{"compound": "VSiO3", "space_group": "C2/c", "method": "DFT-r2SCAN", "remark": "not the ground state", "magnetization M [μB/atom]": 0.60}
{"compound": "SnZn3CdO6", "space_group": "R3m", "system": "neutral Cd-on-Zn antisite (site 3 of 3), 33-atom simulation cell, with respect to the elemental phases", "method": "DFT-HSE06", "remark": "doubtful: it includes the strain energy of another functional's geometry", "E_f [eV]": 0.95}
{"compound": "Zn5Se3Te2", "space_group": "R3m", "system": "(11-20) surface, 8.2 Å film", "method": "SCAN+rVV10", "E_vac − E_VBM [eV]": 5.69}
{"compound": "Sn4CuPd", "space_group": "Fmmm", "system": "Ag at the Cu position, sublattice concentration 1/4", "method": "DFT-HSE06", "density of states within about 0.4 eV of the Fermi energy [states/eV per atom]": 0.349}